First-principles data

Formula, Symmetry, Method, Result
FeHf3Ru2, P4/mmm, r2SCAN, modulus of rigidity 101 GPa; Young's modulus E 257 GPa; lateral contraction ratio ν 0.28; density 13.4 g/cm3; bulk modulus −V(∂P/∂V) 192 GPa; universal anisotropy 0.40
Ca6AgIn5, P2/m, r2SCAN, reflectivity for light of wavelength 450 nm 55 %; reflectivity for light of wavelength 550 nm 56 %; reflectivity for light of wavelength 633 nm 59 %; reflectivity for light of wavelength 650 nm 60 %
Br4MgMn, P2/m, r²SCAN+U+rVV10, calculated VBM–CBM gap 3.8 eV
F2O3WZn, Cmcm, r2SCAN, 3d orbital population per Zn atom (occupied states) 9.9; occupied Zn 3d band center relative to the valence band maximum -3.63 eV; 5d orbital population per W atom (occupied states) 3.0; occupied W 5d band center relative to the valence band maximum -4.01 eV; 2p orbital population per O atom (occupied states) 4.8; occupied O 2p band center relative to the valence band maximum -2.27 eV